First-principles data

PBE gives a substitutional Sn impurity at the Al site (site 1 of 7) in Al7P2As5 [R3m] (1-in-21 replacement) a ΔE_sub of 1.80 eV.